First-principles data

We ran CCSD(T)//ωB97X-D3(BJ) on dissociative electron capture by gaseous Si2HCl5 to give SiCl3SiHCl + Cl⁻ (parent molecule: pentachlorodisilane) (remark: not checked against measurements) and found that its thermochemical threshold energy at 0 K is 1.06 eV.